## monoclinic TlIn₅S₆ (#11)
strained cells' levels (r2SCAN, without spin-orbit coupling) results
deformation potential E_def of the valence band: 2.6 eV

## monoclinic SrBiO₃ (#14), temperature: 300, bands: hse06, carriers: holes, doping: 19
strained cells' levels (r2SCAN, without spin-orbit coupling) results
deformation potential E_def of the valence band: 2.9 eV

## tetragonal Au₄SiO₄ (#86)
strained cells' levels (r2SCAN, without spin-orbit coupling) results
deformation potential E_def of the valence band: 2.8 eV

## Cu2InGaS4 (I-4)
strained cells' levels (r2SCAN, without spin-orbit coupling) results
deformation potential E_def of the valence band: 1.6 eV